Formula	Space group	Case	Theory	E_strained − E_unstrained [meV atom⁻¹]	Direction-averaged in-plane stress σip (positive for tension) [GPa]
SnWO5	Pm	+0.5% biaxial strain in the (001) plane	DFT (PBEsol)	0.400	1.298